Calculated properties

Task: estimate the transition-state theory on r²SCAN+rVV10 result for the reaction [C6H5N]H* + ZrCp(NMe2)3 → [C6H5N]Zr(C5H5)(NMe2)2* + HNMe2 (ZrCp(NMe2)3 = (cyclopentadienyl)tris(dimethylamido)zirconium) at a full inhibitor layer of aniline (bound by aniline + OH* → C6H6N* + H2O; 4.2 per nm²) on amorphous HfO2 film surface with an areal OH density of 6.7/nm² (1.19 nm² supercell, gas pressure 10 Pa) (remark: not checked against measurements; from a constrained structure, not a true saddle; one patch of a glass that a learned potential made; the final products' energy is unknown; with estimated vibrations).
Answer: lg(r_net / s⁻¹) per site, competing pathways excluded, T = 150 °C -38.4, lg(r_net / s⁻¹) per site, competing pathways excluded, T = 250 °C -32.1 and lg(r_net / s⁻¹) per site, competing pathways excluded, T = 350 °C -27.8

Task: estimate the transition-state theory on optB88-vdW//r²SCAN+rVV10 result for the reaction [C4H9S]* + GaCl3 → Cl* + [C4H9S]GaCl2 at a full inhibitor layer of butanethiol (bound by BuSH → C4H9S* + ½ H2; 5.6 per nm²) on bare TiN(100) (1.78 nm² cell, gas at 10 Pa) (remark: not checked against measurements; from a constrained structure, not a true saddle; in the adsorbed product the ligand only bridges to the surface; other bonds change too; the reference layer relaxed to a lower form; the top may be a constrained point on the way into the layer; with estimated vibrations).
Answer: lg(r_net / s⁻¹) per site, competing pathways excluded, T = 150 °C -13.4, lg(r_net / s⁻¹) per site, competing pathways excluded, T = 250 °C -10.9 and lg(r_net / s⁻¹) per site, competing pathways excluded, T = 350 °C -9.2

Task: estimate the transition-state theory on r²SCAN+rVV10 result for the reaction MoO2Br2 → MoO2Br2* (between the inhibitors) at a full inhibitor layer of butanethiol (bound by BuSH → C4H9S* + ½ H2; 6.1 per nm²), less one molecule per cell, on W (110), bare (1.48 nm² supercell, gas pressure 10 Pa) (remark: not checked against measurements; from a constrained structure, not a true saddle; other bonds change too; the adsorbed precursor is ionized, so this holds only at about one per cell; the inhibitors move aside, over an unknown barrier; the reference layer relaxed to a lower form; the top may be a constrained point on the way into the layer; with estimated vibrations).
Answer: lg(r_net / s⁻¹) per site, competing pathways excluded, T = 250 °C 2.7, lg(r_net / s⁻¹) per site, competing pathways excluded, T = 400 °C 1.8 and lg(r_net / s⁻¹) per site, competing pathways excluded, T = 550 °C 1.3

Q: What does transition-state theory on optB88-vdW//r²SCAN+rVV10 give for the reaction RuO4 → RuO3* + O* at a full inhibitor layer of butanethiol (bound by BuSH → C4H9S* + ½ H2; 6.1 per nm²) on Cu (111), bare (1.48 nm² supercell, gas pressure 10 Pa) (remark: not checked against measurements; from a constrained structure, not a true saddle; includes a rearrangement of the surface; the adsorbed precursor is ionized, so this holds only at about one per cell; the inhibitors move aside, over an unknown barrier; the top may be a constrained point on the way into the layer; the top of the way in, as none of the reaction's own was located; with estimated vibrations)?
A: The lg(r_net / s⁻¹) per site, competing pathways excluded, T = 350 °C is -4.1.

Q: What does transition-state theory on optB88-vdW//r²SCAN+rVV10 give for the reaction Al(iBu)3 → Al(iBu)2* + iBu* (Al(iBu)3 = triisobutylaluminium) at a full inhibitor layer of butanethiol (bound by BuSH → C4H9S* + ½ H2; 5.9 per nm²), less one molecule per cell, on Mo (110), bare (1.54 nm² supercell, gas pressure 10 Pa) (remark: not checked against measurements; a surface atom is drawn up, over an unknown barrier; from a constrained structure, not a true saddle; the final products' energy is unknown; with estimated vibrations)?
A: The lg(r_net / s⁻¹) per site, competing pathways excluded, T = 150 °C is -62.5, the lg(r_net / s⁻¹) per site, competing pathways excluded, T = 250 °C is -51.3 and the lg(r_net / s⁻¹) per site, competing pathways excluded, T = 350 °C is -43.6.

Task: estimate the transition-state theory on r²SCAN+rVV10 result for the reaction O-[C3H9Si]* + InMe3 → O-InMe2* + [C3H9Si]Me (InMe3 = trimethylindium) at a full inhibitor layer of (dimethylamino)trimethylsilane (bound by SiMe3(NMe2) + H* → SiC3H9* + C2H7N; 2.7 per nm²) on amorphous Al2O3 film surface with an areal OH density of 7.2/nm² (1.11 nm² supercell, gas pressure 10 Pa) (remark: not checked against measurements; one patch of a glass that a learned potential made; the slab has a lower form; with estimated vibrations).
Answer: lg(r_net / s⁻¹) per site, competing pathways excluded, T = 150 °C -14.3, lg(r_net / s⁻¹) per site, competing pathways excluded, T = 250 °C -11.7 and lg(r_net / s⁻¹) per site, competing pathways excluded, T = 350 °C -10.0

Q: What does transition-state theory on ωB97M-V//r²SCAN+rVV10 give for the reaction O-[C3H9Si]* + Mo(MeCp)(CO)2(NO) → O-Mo(CO)2(NO)* + [C3H9Si]MeCp (Mo(MeCp)(CO)2(NO) = dicarbonyl(methylcyclopentadienyl)(nitrosyl)molybdenum) at a full inhibitor layer of (dimethylamino)trimethylsilane (bound by SiMe3(NMe2) + H* → SiC3H9* + C2H7N; 2.8 per nm²), less one molecule per cell, on amorphous SiO2 with 4.1 OH per nm² (1.45 nm² cell, gas at 10 Pa) (remark: not checked against measurements; a higher saddle may lie on the way; an unconfirmed saddle; one patch of a glass that a learned potential made; the slab has a lower form; with estimated vibrations)?
A: The lg(r_net / s⁻¹) per site, competing pathways excluded, T = 150 °C is -36.5, the lg(r_net / s⁻¹) per site, competing pathways excluded, T = 250 °C is -29.7 and the lg(r_net / s⁻¹) per site, competing pathways excluded, T = 350 °C is -25.1.

Q: What does transition-state theory on rev-vdW-DF2//r²SCAN+rVV10 give for the reaction Ge-H* + RuO4 → Ge-(RuO4·H)* on Si-OH/Ge-H-terminated Si0.5Ge0.5(100), every dimer having OH on its Si and H on its Ge, on alternate sides of the row (1.22 nm² supercell, gas pressure 10 Pa) (remark: this method missed its lab check on sticking probabilities; a lower, reacted state exists; an electron probably moves on adsorption; its electronic state is in doubt; one random arrangement of the alloy)?
A: The lg(r_net / s⁻¹) per site, competing pathways excluded, T = 150 °C is 4.3, the lg(r_net / s⁻¹) per site, competing pathways excluded, T = 250 °C is 4.3, the lg(r_net / s⁻¹) per site, competing pathways excluded, T = 350 °C is 4.2 and the lg(r_net / s⁻¹) per site, competing pathways excluded, T = 450 °C is 4.0.

Task: estimate the transition-state theory on rev-vdW-DF2//r²SCAN+rVV10 result for the reaction MoF5* + H2 → MoHF4* + HF on disordered RuO2 layer on Ru(0001), with 3.8 OH per nm² (a model of ruthenium's native oxide), carrying the product of O-H* + MoF6 → O-MoF5* + HF (1.57 nm² cell, gas at 10 Pa) (remark: not checked against measurements; its electronic state is in doubt; one patch of a glass that a learned potential made; the precursor's own reaction is doubtful; the product isn't quite the equation's).
Answer: lg(r_net / s⁻¹) per site, competing pathways excluded, T = 150 °C -11.5, lg(r_net / s⁻¹) per site, competing pathways excluded, T = 250 °C -8.7, lg(r_net / s⁻¹) per site, competing pathways excluded, T = 350 °C -6.9 and lg(r_net / s⁻¹) per site, competing pathways excluded, T = 450 °C -5.6

Q: What does transition-state theory on rev-vdW-DF2//r²SCAN+rVV10 give for the reaction Ru(acac)2(CO)2 → Ru(acac)(CO)2* + acac* (Ru(acac)2(CO)2 = bis(acetylacetonato)dicarbonylruthenium) at a full inhibitor layer of acetic acid (bound by AcOH → C2H3O2* + ½ H2; 7.6 per nm²), less one molecule per cell, on bare Ru(0001) (1.57 nm² cell, gas at 10 Pa) (remark: not checked against measurements; a surface atom is drawn up, over an unknown barrier; from a constrained structure, not a true saddle; its electronic state is in doubt; the final products' energy is unknown; with estimated vibrations)?
A: The lg(r_net / s⁻¹) per site, competing pathways excluded, T = 150 °C is -65.3, the lg(r_net / s⁻¹) per site, competing pathways excluded, T = 250 °C is -53.5 and the lg(r_net / s⁻¹) per site, competing pathways excluded, T = 350 °C is -45.5.